DFT results

| formula | symmetry | system | functional | remark | result | measured |
|---|---|---|---|---|---|---|
| Zr$_2$V$_3$Al | R-3m, No. 166 | aluminum-site silicon, site fraction 1/4 | GAM | - | N(E) within ~0.4 eV of E$_F$ 1.587 states/eV per atom | - |
| Sr$_5$Cu$_3$ | Fmmm, No. 69 | copper-site silver (site 3 of 3), site fraction 1/12 | r2SCAN meta-GGA | - | N(E) within ~0.4 eV of E$_F$ 0.669 states/eV per atom | - |
| Ta$_2$Pd$_9$Te | P4/mmm, No. 123 | tantalum-site niobium, site fraction 1/4 | HSE06 hybrid DFT | - | N(E) within ~0.4 eV of E$_F$ 0.297 states/eV per atom | - |
| Ba$_2$MgAg$_7$ | P-4m2, No. 115 | - | HISS | - | N(E) within ~0.4 eV of E$_F$ 0.346 states/eV per atom | - |
| MnAu4Al2 | I4/mmm | neutral Al vacancy, 28-atom cell | N12 | - | N(E) within ~0.4 eV of E$_F$ 0.507 states/eV per atom; electron spin polarization in an energy window around E$_F$ 2.34 %; maximum atom-resolved spin moment 3.368 Bohr magnetons | - |
| Sc$_8$Nb$_{12}$Ge$_{11}$As | Imm2, No. 44 | - | SG4 | - | N(E) within ~0.4 eV of E$_F$ 0.544 states/eV per atom | - |
| Ti$_2$WIn | P4/mmm, No. 123 | neutral tungsten vacancy, calculated in a cell of 32 atoms | r2SCAN+SOC | - | N(E) within ~0.4 eV of E$_F$ 0.669 states/eV per atom | - |
| Ga$_2$SbS$_4$ | I4/m, No. 87 | - | DFT (PBEsol) | doubtful: the average over energy may be far from the value at the Fermi level itself, and can even change the other way | N(E) within ~0.4 eV of E$_F$ 0.357 states/eV per atom | - |
| Ta$_2$NbWS$_8$ | P3m1, No. 156 | tantalum-site antimony (site 2 of 2), site fraction 1/6 | r2SCAN+rVV10 | - | N(E) within ~0.4 eV of E$_F$ 0.457 states/eV per atom | - |
| CaMgLa$_2$ | P4mm, No. 99 | - | HSE06 hybrid DFT | - | N(E) within ~0.4 eV of E$_F$ 0.962 states/eV per atom | - |
| NiAl$_8$ | I4/mmm, No. 139 | - | revTPSS | - | N(E) within ~0.4 eV of E$_F$ 0.429 states/eV per atom | - |
| LaAg4Sn | F-43m | Pb substituting for Sn, 25% Pb | HSE06 hybrid DFT | - | N(E) within ~0.4 eV of E$_F$ 0.385 states/eV per atom | - |
| Y$_8$Sb$_3$PTe$_4$ | R-3m, No. 166 | - | DFT-LDA | - | N(E) within ~0.4 eV of E$_F$ 0.407 states/eV per atom | - |
| hexagonal Mn$_3$Ge | - | - | DFT (PBEsol) | - | N(E) within ~0.4 eV of E$_F$ 1.229 states/eV per atom; electron spin polarization in an energy window around E$_F$ 40.00 %; maximum atom-resolved spin moment 1.463 Bohr magnetons | ordered moment = 2.4 μB (D0_19, for Mn, 77 K, composition Mn3.4Ge) |
| Ba$_2$Pd$_3$Ga$_4$Sn | C222, No. 21 | gallium-site zinc (site 1 of 3), site fraction 1/12 | rev-vdW-DF2 | doubtful: a reported test of magnetic order or of stability may not show what is said of it | N(E) within ~0.4 eV of E$_F$ 0.513 states/eV per atom | - |
| Fe$_4$Pt$_3$Ni | C2/m, No. 12 | - | r2SCAN meta-GGA | - | N(E) within ~0.4 eV of E$_F$ 0.600 states/eV per atom; electron spin polarization in an energy window around E$_F$ -56.57 %; maximum atom-resolved spin moment 3.258 Bohr magnetons | - |
| ZrTi$_2$V$_2$N$_5$ | R-3m, No. 166 | nitrogen-site carbon (next to 6 V), site fraction 1/20 | r2SCAN meta-GGA | - | N(E) within ~0.4 eV of E$_F$ 0.527 states/eV per atom | - |
| Zr$_2$Ti$_2$Al$_3$ | Cmmm, No. 65 | - | TM | - | N(E) within ~0.4 eV of E$_F$ 0.672 states/eV per atom | - |
| cubic perovskite BaFeO$_3$ | - | - | vdW-DF-cx | - | N(E) within ~0.4 eV of E$_F$ 0.267 states/eV per atom; maximum atom-resolved spin moment 2.929 Bohr magnetons | - |
| Zr$_7$TiCo$_4$ | Imma, No. 74 | well-separated dopants | DFT (PBEsol) | - | N(E) within ~0.4 eV of E$_F$ 1.214 states/eV per atom; pair interaction energy (negative = attractive) 0.069 eV | - |
| ZrNb$_3$V$_8$ | P3m1, No. 156 | vanadium-site tantalum (site 2 of 4), site fraction 1/24 | HSE06 hybrid DFT | - | N(E) within ~0.4 eV of E$_F$ 0.882 states/eV per atom | - |
| rocksalt scandium nitride | Fm-3m, No. 225 | neutral nitrogen vacancy, calculated in a cell of 32 atoms | DFT (PBEsol) | - | N(E) within ~0.4 eV of E$_F$ 0.149 states/eV per atom | - |
| WZnAl2 | I-4m2 | - | r2SCAN meta-GGA | - | N(E) within ~0.4 eV of E$_F$ 0.152 states/eV per atom | - |
| Ag$_2$CuAl$_2$ | R3m, No. 160 | copper-site nickel, site fraction 1/7 | r2SCAN+rVV10 | - | N(E) within ~0.4 eV of E$_F$ 0.297 states/eV per atom | - |
| Pt3NiSe8 | R-3m | Cl substituting for Se (next to 3 Pt), 1 in 32 | HSE06+D3(BJ) | - | N(E) within ~0.4 eV of E$_F$ 0.181 states/eV per atom | - |
| Sc8Si | I4/mmm | - | rVV10 | - | N(E) within ~0.4 eV of E$_F$ 1.619 states/eV per atom | - |
| TiPdCuIn | F-43m, No. 216 | neutral titanium on the palladium site, calculated in a cell of 32 atoms | HSEsol | - | N(E) within ~0.4 eV of E$_F$ 0.537 states/eV per atom | - |
| discandium carbide | R-3m, No. 166 | - | DFT-LDA | - | N(E) within ~0.4 eV of E$_F$ 0.792 states/eV per atom | - |
| Sn$_3$Si$_4$C$_3$ | Cm, No. 8 | neutral carbon on the silicon site (next to 4 Si), calculated in a cell of 30 atoms | r2SCAN meta-GGA | - | N(E) within ~0.4 eV of E$_F$ 0.210 states/eV per atom | - |
| Sn$_2$AsTe | R3m, No. 160 | arsenic-site germanium, site fraction 1/7 | r2SCAN+SOC | - | N(E) within ~0.4 eV of E$_F$ 0.419 states/eV per atom | - |
| Ca2YAu2AgIn3 | Cm | Cd substituting for Ca, 1 in 6 | DFT (PBEsol) | - | N(E) within ~0.4 eV of E$_F$ 0.472 states/eV per atom | - |
| Ag$_2$Ga | P-62m, No. 189 | - | r2SCAN-L | - | N(E) within ~0.4 eV of E$_F$ 0.324 states/eV per atom | - |